DFT results

When an intermediate of the gas-phase protolysis PtH(CH3)(cod) + H2 → PtH2(cod) + CH4 (singlet, whose only reacting bonds are the old Pt-C and the new Pt-H; cod: 1,5-cyclooctadiene) is calculated with PW6B95-D3(BJ)//ωB97X-D3(BJ) (remark: not checked against measurements), the relative enthalpy at 298 K (vs. separated reactants) is 46.6 kJ/mol.